Relaxed structures from a DFT study of Pt(MeCp)Me3 adsorbed on bare Al(111)

They can include metastable forms and reference structures, such as a clean host or a free molecule. Learned potentials proposed many of the starting structures, and made any amorphous part.

A slab (Al64C9H16Pt), relaxed in rev-vdW-DF2 with the first 32 atoms held:
90
Lattice="11.4311 0 0 -5.7155 9.8996 0 0 0 28.3724" pbc="T T F"
Al 0 1.65 5.066
Al 2.857 1.65 5.066
Al 5.716 1.65 5.066
Al 8.573 1.65 5.066
Al -1.429 4.125 5.066
Al 1.429 4.125 5.066
Al 4.286 4.125 5.066
Al 7.145 4.125 5.066
Al -2.857 6.6 5.066
Al 0 6.6 5.066
Al 2.857 6.6 5.066
Al 5.716 6.6 5.066
Al -4.286 9.075 5.066
Al -1.429 9.075 5.066
Al 1.429 9.075 5.066
Al 4.286 9.075 5.066
Al 1.429 0.825 7.4
Al 4.286 0.825 7.4
Al 7.145 0.825 7.4
Al 10.002 0.825 7.4
Al 0 3.3 7.4
Al 2.858 3.3 7.4
Al 5.716 3.3 7.4
Al 8.573 3.3 7.4
Al -1.429 5.775 7.4
Al 1.429 5.775 7.4
Al 4.286 5.775 7.4
Al 7.145 5.775 7.4
Al -2.857 8.249 7.4
Al 0 8.249 7.4
Al 2.858 8.249 7.4
Al 5.716 8.249 7.4
Al 7.157 2.474 9.745
Al -2.852 4.939 9.746
Al 0.01 4.937 9.75
Al 2.87 4.935 9.749
Al -1.422 7.416 9.725
Al 1.444 7.416 9.734
Al -2.857 9.899 9.747
Al 0.012 9.895 9.724
Al -1.416 2.466 9.763
Al 1.436 2.466 9.766
Al 4.288 2.475 9.755
Al 5.721 4.946 9.76
Al 4.306 7.422 9.751
Al 7.145 7.421 9.756
Al -5.706 9.896 9.766
Al 2.874 9.894 9.752
Al 0.022 1.636 12.147
Al 2.882 1.635 12.142
Al 5.738 1.644 12.079
Al 8.593 1.636 12.126
Al -1.41 4.111 12.124
Al 1.45 4.11 12.131
Al 4.306 4.112 12.143
Al 7.162 4.113 12.123
Al -2.844 6.582 12.089
Al 0.022 6.582 12.097
Al 2.886 6.587 12.079
Al 5.736 6.587 12.145
Al -4.265 9.06 12.136
Al -1.403 9.058 12.074
Al 1.455 9.056 12.104
Al 4.309 9.061 12.141
H 2.405 6.171 14.864
H 5.193 0.609 15.204
H -2.317 8.489 15.18
C -1.24 8.387 15.295
C -0.294 9.45 15.311
H -0.954 6.157 15.525
C -0.52 7.154 15.49
C 1.013 8.885 15.508
C 0.869 7.463 15.625
H 1.951 9.435 15.557
C 1.975 6.481 15.834
H 1.615 5.571 16.336
H 2.789 6.913 16.432
Pt -0.289 8.476 17.432
H -2.809 8.5 18.185
H 6.377 0.877 18.273
H 4.581 0.895 18.358
H -2.083 6.893 18.54
C 5.485 0.305 18.567
C -1.929 7.981 18.593
H 0.856 6.531 18.769
C 0.834 7.618 18.939
H 1.854 8.025 18.887
H 5.534 0.086 19.64
H -1.79 8.277 19.64
H 0.417 7.816 19.935

A slab (Al64C9H16Pt), relaxed in vdW-DF2 with the first 32 atoms held:
90
Lattice="11.5698 0 0 -5.7849 10.0198 0 0 0 28.7168" pbc="T T F"
Al 0 1.67 5.128
Al 2.892 1.67 5.128
Al 5.785 1.67 5.128
Al 8.678 1.67 5.128
Al -1.446 4.175 5.128
Al 1.446 4.175 5.128
Al 4.338 4.175 5.128
Al 7.231 4.175 5.128
Al -2.892 6.68 5.128
Al 0 6.68 5.128
Al 2.892 6.68 5.128
Al 5.785 6.68 5.128
Al -4.338 9.185 5.128
Al -1.446 9.185 5.128
Al 1.446 9.185 5.128
Al 4.338 9.185 5.128
Al 1.446 0.835 7.49
Al 4.338 0.835 7.49
Al 7.231 0.835 7.49
Al 10.124 0.835 7.49
Al 0 3.34 7.49
Al 2.892 3.34 7.49
Al 5.785 3.34 7.49
Al 8.678 3.34 7.49
Al -1.446 5.845 7.49
Al 1.446 5.845 7.49
Al 4.338 5.845 7.49
Al 7.231 5.845 7.49
Al -2.892 8.349 7.49
Al 0 8.349 7.49
Al 2.892 8.349 7.49
Al 5.785 8.349 7.49
Al -1.427 7.497 9.837
Al 1.477 7.497 9.847
Al 0.025 10.013 9.839
Al -1.419 2.49 9.883
Al 1.468 2.491 9.891
Al 4.356 2.498 9.877
Al 7.256 2.497 9.867
Al -2.873 4.992 9.865
Al 0.026 4.987 9.868
Al 2.92 4.985 9.874
Al 5.804 4.998 9.882
Al -4.325 7.504 9.876
Al 4.373 7.503 9.873
Al -5.761 10.008 9.891
Al -2.881 10.014 9.865
Al 2.925 10.01 9.868
Al -2.857 6.654 12.242
Al 0.041 6.655 12.239
Al 2.935 6.654 12.242
Al -1.403 9.161 12.211
Al 1.487 9.163 12.238
Al 0.04 1.647 12.315
Al 2.935 1.647 12.303
Al 8.714 1.649 12.283
Al 5.824 1.652 12.251
Al -1.409 4.155 12.283
Al 1.487 4.152 12.308
Al 4.378 4.153 12.311
Al 7.267 4.154 12.282
Al 5.824 6.657 12.31
Al -4.296 9.159 12.304
Al 4.378 9.162 12.303
H 2.832 7.045 15.272
H -2.325 7.797 15.649
H 4.481 0.269 15.654
C -1.285 8.057 15.771
C -0.747 9.373 15.775
H 7.162 0.07 15.999
H -0.281 6.054 15.985
C -0.201 7.131 15.965
C 0.677 9.268 15.969
C 1.016 7.882 16.074
C 2.4 7.312 16.244
H 3.072 8.034 16.713
H 2.387 6.407 16.855
Pt -0.416 8.457 18.044
H 4.183 0.667 18.883
H -1.995 6.512 18.935
H -2.898 8.054 18.919
H 5.952 0.809 19.106
C 5.084 0.162 19.235
C -1.959 7.572 19.187
H 1.055 6.713 19.405
H 1.875 8.303 19.375
C 0.926 7.789 19.532
H -1.774 7.691 20.253
H -0.813 9.918 20.285
H 0.554 7.999 20.533

A slab (Al64C9H16Pt), relaxed in rev-vdW-DF2 with the first 32 atoms held:
90
Lattice="11.4311 0 0 -5.7155 9.8996 0 0 0 28.3724" pbc="T T F"
Al 0 1.65 5.066
Al 2.857 1.65 5.066
Al 5.716 1.65 5.066
Al 8.573 1.65 5.066
Al -1.429 4.125 5.066
Al 1.429 4.125 5.066
Al 4.286 4.125 5.066
Al 7.145 4.125 5.066
Al -2.857 6.6 5.066
Al 0 6.6 5.066
Al 2.857 6.6 5.066
Al 5.716 6.6 5.066
Al -4.286 9.075 5.066
Al -1.429 9.075 5.066
Al 1.429 9.075 5.066
Al 4.286 9.075 5.066
Al 1.429 0.825 7.4
Al 4.286 0.825 7.4
Al 7.145 0.825 7.4
Al 10.002 0.825 7.4
Al 0 3.3 7.4
Al 2.858 3.3 7.4
Al 5.716 3.3 7.4
Al 8.573 3.3 7.4
Al -1.429 5.775 7.4
Al 1.429 5.775 7.4
Al 4.286 5.775 7.4
Al 7.145 5.775 7.4
Al -2.857 8.249 7.4
Al 0 8.249 7.4
Al 2.858 8.249 7.4
Al 5.716 8.249 7.4
Al 11.428 0 9.711
Al 9.967 2.436 9.743
Al 1.413 2.469 9.726
Al 0.004 4.931 9.726
Al 2.874 4.921 9.707
Al 5.702 4.94 9.728
Al -2.837 4.963 9.708
Al -4.286 7.445 9.713
Al 1.452 7.414 9.709
Al 4.303 7.422 9.721
Al -1.401 7.469 9.726
Al 2.88 0.037 9.752
Al 5.721 0.018 9.768
Al 8.563 0.025 9.78
Al 7.186 2.446 9.771
Al 4.265 2.467 9.829
Al -1.467 4.101 12.048
Al 1.383 4.152 12.03
Al 7.181 4.187 12.003
Al 0.011 6.548 12.017
Al 2.885 6.534 12.044
Al -2.819 6.649 12.045
Al -4.285 9.076 12.041
Al 4.282 9.068 12.047
Al -0.152 1.632 12.063
Al 2.654 1.698 12.144
Al 5.795 1.791 12.061
Al 5.735 6.605 12.07
Al 1.504 8.985 12.108
Al 4.261 4.109 12.161
Al -1.412 9.116 12.237
Pt 5.899 0.175 14.001
H 8.542 1.011 14.03
H 7.524 2.462 14.176
Al 4.197 2.158 14.36
C 7.606 1.401 14.459
H -2.553 9.14 14.522
H -1.39 7.778 14.603
C -1.507 8.865 14.745
H 0.927 7.628 15.04
H 2.364 8.712 15.028
H 3.209 4.986 15.172
H 6.038 5.095 15.21
C 1.282 8.656 15.209
H 1.481 2.948 15.525
H 7.679 1.34 15.557
C 3.44 4.023 15.626
C 2.528 2.957 15.821
H -1.346 9.069 15.815
C 4.73 3.62 16.087
C 5.964 4.466 16.112
H 6.873 3.853 16.176
H 1.077 8.945 16.251
C 3.24 1.871 16.398
C 4.598 2.283 16.57
H 2.827 0.9 16.659
H 5.403 1.68 16.985
H 5.952 5.143 16.982

A slab (Al64C9H16Pt), relaxed in vdW-DF2 with the first 32 atoms held:
90
Lattice="11.5698 0 0 -5.7849 10.0198 0 0 0 28.7168" pbc="T T F"
Al 0 1.67 5.128
Al 2.892 1.67 5.128
Al 5.785 1.67 5.128
Al 8.678 1.67 5.128
Al -1.446 4.175 5.128
Al 1.446 4.175 5.128
Al 4.338 4.175 5.128
Al 7.231 4.175 5.128
Al -2.892 6.68 5.128
Al 0 6.68 5.128
Al 2.892 6.68 5.128
Al 5.785 6.68 5.128
Al -4.338 9.185 5.128
Al -1.446 9.185 5.128
Al 1.446 9.185 5.128
Al 4.338 9.185 5.128
Al 1.446 0.835 7.49
Al 4.338 0.835 7.49
Al 7.231 0.835 7.49
Al 10.124 0.835 7.49
Al 0 3.34 7.49
Al 2.892 3.34 7.49
Al 5.785 3.34 7.49
Al 8.678 3.34 7.49
Al -1.446 5.845 7.49
Al 1.446 5.845 7.49
Al 4.338 5.845 7.49
Al 7.231 5.845 7.49
Al -2.892 8.349 7.49
Al 0 8.349 7.49
Al 2.892 8.349 7.49
Al 5.785 8.349 7.49
Al 0.002 0.005 9.827
Al 1.434 2.504 9.834
Al 10.089 2.459 9.845
Al -2.853 5.023 9.828
Al 0.01 4.993 9.822
Al 2.93 4.981 9.808
Al 5.785 4.987 9.841
Al -4.315 7.543 9.821
Al 1.459 7.514 9.817
Al 4.366 7.504 9.82
Al -1.413 7.564 9.829
Al 8.654 0.025 9.877
Al 2.919 0.069 9.879
Al 5.779 0.054 9.898
Al 7.278 2.481 9.875
Al 4.3 2.529 10.071
Al 1.393 4.231 12.132
Al 0.024 6.628 12.145
Al -0.218 1.639 12.232
Al 5.96 1.85 12.237
Al -1.475 4.153 12.208
Al 7.315 4.253 12.156
Al 2.942 6.597 12.161
Al -2.807 6.738 12.212
Al 5.837 6.669 12.183
Al -4.305 9.171 12.18
Al 4.337 9.17 12.175
Al 1.545 9.08 12.263
Al 2.574 1.746 12.369
Al -1.385 9.212 12.363
Al 4.29 4.152 12.47
Pt 5.955 0.21 14.236
H 8.633 1.082 14.433
Al 4.302 2.237 14.465
H 7.606 2.519 14.614
C 7.697 1.458 14.847
H -2.6 9.374 14.87
H -1.48 7.994 14.995
C -1.582 9.072 15.121
H 0.895 7.705 15.245
H 2.343 8.76 15.275
C 1.268 8.71 15.448
H 4.755 6.548 15.584
H 6.127 5.441 15.754
H 2.245 5.504 15.77
H 7.709 1.331 15.931
C 2.8 4.609 16.017
H 1.217 3.048 16.05
C 2.257 3.319 16.165
C 4.204 4.553 16.206
C 5.157 5.721 16.175
H -1.403 9.311 16.171
C 3.317 2.407 16.439
C 4.553 3.196 16.466
H 1.052 8.982 16.482
H 3.209 1.4 16.815
H 5.507 2.851 16.845
H 5.341 6.102 17.186

A slab (Al64), relaxed in r2SCAN+rVV10 with the first 32 atoms held:
64
Lattice="11.281 0 0 -5.6405 9.7697 0 0 0 24" pbc="T T F"
Al 0 1.628 5
Al 2.82 1.628 5
Al 5.641 1.628 5
Al 8.461 1.628 5
Al -1.41 4.071 5
Al 1.41 4.071 5
Al 4.23 4.071 5
Al 7.051 4.071 5
Al -2.82 6.513 5
Al 0 6.513 5
Al 2.82 6.513 5
Al 5.641 6.513 5
Al -4.23 8.956 5
Al -1.41 8.956 5
Al 1.41 8.956 5
Al 4.23 8.956 5
Al 1.41 0.814 7.303
Al 4.23 0.814 7.303
Al 7.051 0.814 7.303
Al 9.871 0.814 7.303
Al 0 3.257 7.303
Al 2.82 3.257 7.303
Al 5.641 3.257 7.303
Al 8.461 3.257 7.303
Al -1.41 5.699 7.303
Al 1.41 5.699 7.303
Al 4.23 5.699 7.303
Al 7.051 5.699 7.303
Al -2.82 8.141 7.303
Al 0 8.141 7.303
Al 2.82 8.141 7.303
Al 5.641 8.141 7.303
Al 2.813 0.007 9.618
Al 5.641 0.007 9.631
Al 8.455 0.021 9.612
Al 9.833 2.432 9.608
Al 1.356 2.462 9.582
Al 7.1 2.456 9.588
Al -2.813 4.911 9.604
Al -0.014 4.902 9.607
Al 2.821 4.856 9.612
Al 5.616 4.864 9.622
Al 1.41 7.318 9.604
Al 4.216 7.305 9.592
Al 7.031 7.324 9.598
Al -1.407 7.357 9.639
Al 5.617 9.758 9.58
Al 4.221 2.421 9.661
Al -0.18 1.622 11.888
Al 2.529 1.634 11.874
Al 6.028 1.609 11.869
Al -1.435 4.107 11.909
Al 1.325 4.116 11.887
Al 7.114 4.131 11.889
Al 2.823 6.438 11.91
Al 5.611 6.475 11.918
Al -2.815 6.603 11.947
Al -4.307 8.938 11.883
Al 1.462 8.888 11.893
Al 4.195 8.926 11.883
Al 4.195 3.953 12.044
Al -0.035 6.571 11.954
Al -1.41 9.134 12.07
Al 4.277 1.714 13.777
